* NaCrSe2 (space group P-3m1): DFT (LDA) directionally averaged hole effective mass (harmonic mean) 2.340 m_0, isotropic shear modulus μ (Hill approximation) 33.45 GPa, VRH-averaged elastic modulus E 84.34 GPa, second-order elastic constant C<sub>11</sub> 115.2 GPa, second-order elastic constant C<sub>12</sub> 39.10 GPa, second-order elastic constant C<sub>13</sub> 33.51 GPa